First-principles data

We ran transition-state theory on r2SCAN+rVV10 on the reaction Ru(tmm)(CO)3 → Ru(tmm)(CO)2* + CO* (Ru(tmm)(CO)3 = tricarbonyl(trimethylenemethane)ruthenium) at a full inhibitor layer of butylamine (bound by BuNH2 → C4H10N* + ½ H2; 6.1 per nm²), less one molecule per cell, on clean (111) surface of copper (surface cell area 1.48 nm², p = 10 Pa) (remark: not checked against measurements; an unconfirmed saddle; with estimated vibrations) and found that its log10 of the first-order pre-exponential factor for reaction of the adsorbed species in s⁻¹ at 250 °C is 12.6, its log10 of the surface reaction rate constant relative to the adsorbed state, k in s⁻¹, T = 250 °C is -10.9, its log10 of the reverse rate constant in s⁻¹ at 250 °C is 11.6 and its base-10 logarithm of the per-site forward rate in s⁻¹ at 250 °C, assuming no reverse reaction is -20.3.
We ran transition-state theory on r2SCAN+rVV10 on the reaction O-H* + Ru(tmm)(CO)3 → O-Ru(CO)3(tmm·H)* (Ru(tmm)(CO)3 = tricarbonyl(trimethylenemethane)ruthenium) at a full inhibitor layer of phenol (bound by phenol + OH* → C6H5O* + H2O; 4.1 per nm²), less one molecule per cell, on amorphous SiO₂ with 4.1 OH/nm² (surface cell area 1.45 nm², p = 10 Pa) (remark: not checked against measurements; from a constrained structure, not a true saddle; one patch of a glass that a learned potential made; the slab has a lower form; with estimated vibrations) and found that its log10 of the first-order pre-exponential factor for reaction of the adsorbed species in s⁻¹ at 250 °C is 11.9 and its log10 of the surface reaction rate constant relative to the adsorbed state, k in s⁻¹, T = 250 °C is -4.3.
When the reaction HfCl4 → HfCl3* + Cl* at a full inhibitor layer of benzoic acid (bound by PhCOOH → C7H5O2* + ½ H2; 2.0 per nm²), less one molecule per cell, on bare W(110) (1.48 nm² cell, gas at 10 Pa) is calculated with transition-state theory on r2SCAN+rVV10 (remark: not checked against measurements; with estimated vibrations), the log10 of the first-order pre-exponential factor for reaction of the adsorbed species in s⁻¹ at 250 °C is 13.1 and the log10 of the surface reaction rate constant relative to the adsorbed state, k in s⁻¹, T = 250 °C is 8.5.
We ran transition-state theory on r2SCAN+rVV10 on the reaction RuO4 → RuO3* + O* at a full inhibitor layer of ethanethiol (bound by EtSH → C2H5S* + ½ H2; 6.3 per nm²) on bare Ru(0001) (1.57 nm² cell, gas at 10 Pa) (remark: not checked against measurements; each molecule is taken to wait as the bound ion; from a constrained structure, not a true saddle; the adsorbed precursor is ionized, so this holds only at about one per cell; the inhibitors move aside, over an unknown barrier; the rate leaves out the wait in a deeper state, so may be far too fast; the top may be a constrained point on the way into the layer; with estimated vibrations) and found that its log10 of the first-order pre-exponential factor for reaction of the adsorbed species in s⁻¹ at 250 °C is 11.2 and its log10 of the surface reaction rate constant relative to the adsorbed state, k in s⁻¹, T = 250 °C is 1.8.
We ran transition-state theory on r2SCAN+rVV10 on the reaction [C6H5O]* + Ru(tmm)(CO)3 → [C6H5O]Ru(tmm)(CO)2* + CO (Ru(tmm)(CO)3 = tricarbonyl(trimethylenemethane)ruthenium) at a full inhibitor layer of phenol (bound by phenol → C6H5O* + ½ H2; 5.6 per nm²), less one molecule per cell, on pristine (100) surface of TiN (surface cell area 1.78 nm², p = 10 Pa) (remark: not checked against measurements; from a constrained structure, not a true saddle; with estimated vibrations) and found that its log10 of the first-order pre-exponential factor for reaction of the adsorbed species in s⁻¹ at 250 °C is 11.3 and its log10 of the surface reaction rate constant relative to the adsorbed state, k in s⁻¹, T = 250 °C is -58.5.
We ran transition-state theory on r2SCAN+rVV10 on the reaction O-[C4H12NSi]* + Hf(OiPr)4 → O-Hf(OiPr)3* + [C4H12NSi]OiPr (Hf(OiPr)4 = tetraisopropoxohafnium) at a full inhibitor layer of bis(dimethylamino)dimethylsilane (bound by SiMe2(NMe2)2 + H* → SiC4H12N* + C2H7N; 1.7 per nm²), less one molecule per cell, on amorphous HfO₂ with 6.7 OH/nm² (surface cell area 1.19 nm², p = 10 Pa) (remark: not checked against measurements; crowded by its periodic images; one patch of a glass that a learned potential made; with estimated vibrations) and found that its log10 of the first-order pre-exponential factor for reaction of the adsorbed species in s⁻¹ at 250 °C is 13.1 and its log10 of the surface reaction rate constant relative to the adsorbed state, k in s⁻¹, T = 250 °C is -1.9.
When the reaction N-H* + Hf(NMe2)4 → N-Hf(NMe2)3* + HNMe2 (Hf(NMe2)4 = tetrakis(dimethylamido)hafnium) at a full inhibitor layer of octylphosphonic acid (bound by OctPO3H2 + NH2* → PC8H18O3* + NH3; 4.3 per nm²), less one molecule per cell, on a-Si₃N₄ slab terminated by NH₂ (4.3 nm⁻²) and NH (4.3 nm⁻²) (surface cell area 1.16 nm², p = 10 Pa) is calculated with transition-state theory on r2SCAN+rVV10 (remark: not checked against measurements; from a constrained structure, not a true saddle; its edge-sharing tetrahedra may be unusually reactive; one patch of a glass that a learned potential made; the reference layer relaxed to a lower form; the slab has a lower form; with estimated vibrations), the log10 of the first-order pre-exponential factor for reaction of the adsorbed species in s⁻¹ at 250 °C is 8.6 and the log10 of the surface reaction rate constant relative to the adsorbed state, k in s⁻¹, T = 250 °C is -39.8.
When the reaction O-H* + HfCl4 → O-HfCl3* + HCl at a full inhibitor layer of aniline (bound by aniline + OH* → C6H6N* + H2O; 4.9 per nm²), less one molecule per cell, on wurtzite-phase ZnO(0001) hydroxylated to a coverage of 5.6 bridge-bonded OH per nm² (surface cell area 1.44 nm², p = 10 Pa) is calculated with transition-state theory on r2SCAN+rVV10 (remark: not checked against measurements; from a constrained structure, not a true saddle; the polar slab has an unscreened field; the reference layer relaxed to a lower form; the true top may be higher; with estimated vibrations), the log10 of the first-order pre-exponential factor for reaction of the adsorbed species in s⁻¹ at 250 °C is 11.6 and the log10 of the surface reaction rate constant relative to the adsorbed state, k in s⁻¹, T = 250 °C is -0.4.
When the reaction Ge-H* + MoOCl4 → Ge-MoOCl3* + HCl on Si₀.₅Ge₀.₅(100) with Si-OH and Ge-H on every dimer, zigzagging between the two sides of the row (surface cell area 1.22 nm², p = 10 Pa) is calculated with transition-state theory on r2SCAN+rVV10 (remark: this method missed its lab check on sticking probabilities; an electron probably moves on adsorption; one random arrangement of the alloy; with estimated vibrations), the log10 of the first-order pre-exponential factor for reaction of the adsorbed species in s⁻¹ at 250 °C is 12.5 and the log10 of the surface reaction rate constant relative to the adsorbed state, k in s⁻¹, T = 250 °C is 3.3.
When the reaction [C4H9S]* + MoCl5 → Cl* + [C4H9S]MoCl4* at a full inhibitor layer of butanethiol (bound by BuSH → C4H9S* + ½ H2; 5.0 per nm²), less one molecule per cell, on (2×1)-O/Mo(110) with 1/2 ML of O at 3-fold sites (surface cell area 1.82 nm², p = 10 Pa) is calculated with transition-state theory on r2SCAN+rVV10 (remark: not checked against measurements; each molecule is taken to wait as the bound ion; from a constrained structure, not a true saddle; the adsorbed precursor is ionized, so this holds only at about one per cell; the reference layer relaxed to a lower form; the top may be a constrained point on the way into the layer; with estimated vibrations), the log10 of the first-order pre-exponential factor for reaction of the adsorbed species in s⁻¹ at 400 °C is 12.3 and the log10 of the surface reaction rate constant relative to the adsorbed state, k in s⁻¹, T = 400 °C is 10.1.
We ran transition-state theory on r2SCAN+rVV10 on the reaction C10H23Si* + H2 → C10H24Si + H* at a full inhibitor layer of (dimethylamino)dimethyl(octyl)silane (bound by SiMe2(nOct)(NMe2) + H* → SiC10H23* + C2H7N; 2.7 per nm²) on amorphous Al₂O₃ with 7.2 OH/nm² (surface cell area 1.11 nm², p = 10 Pa) (remark: this method missed its lab check on layers' densities and losses; a lower path may exist; crowded by its periodic images; includes a surface proton's move; one patch of a glass that a learned potential made; other bonds change too; the slab has a lower form; with estimated vibrations) and found that its log10 of the first-order pre-exponential factor for reaction of the adsorbed species in s⁻¹ at 250 °C is 11.4 and its log10 of the surface reaction rate constant relative to the adsorbed state, k in s⁻¹, T = 250 °C is -11.4.
When the reaction [C6H5N]H* + Zr(NMe2)4 → [C6H5N]Zr(NMe2)3* + HNMe2 (Zr(NMe2)4 = tetrakis(dimethylamido)zirconium) at a full inhibitor layer of aniline (bound by aniline + OH* → C6H6N* + H2O; 2.3 per nm²), less one molecule per cell, on hydroxylated monoclinic ZrO2(-111), with 4.5 bridging OH per nm² (1.33 nm² cell, gas at 10 Pa) is calculated with transition-state theory on r2SCAN+rVV10 (remark: not checked against measurements; with estimated vibrations), the log10 of the first-order pre-exponential factor for reaction of the adsorbed species in s⁻¹ at 250 °C is 13.1 and the log10 of the surface reaction rate constant relative to the adsorbed state, k in s⁻¹, T = 250 °C is 1.1.